We ran vdW-DF2 on monoclinic Pb<sub>2</sub>RuBiO<sub>6</sub> (No. 14) (remark: not the ground state) and found that its magnetization M is 0.30 Bohr magnetons per atom.